r²SCAN gives GeSnTaZr in P3m1, trigonal an enthalpy of formation of -0.3 eV atom⁻¹. GGA-PBEsol gives CHfMoN in R3m, rhombohedral an enthalpy of formation of -0.8 eV atom⁻¹. PET-OMat-S (machine-learned potential) predicts that zirconium cobalt nickel silicide (Zr2Co3NiSi4) in P-4m2, tetragonal has an enthalpy of formation of -0.8 eV atom⁻¹. rev-vdW-DF2 predicts that Sc2SeTe2 in R3m, rhombohedral has an enthalpy of formation of -1.4 eV atom⁻¹.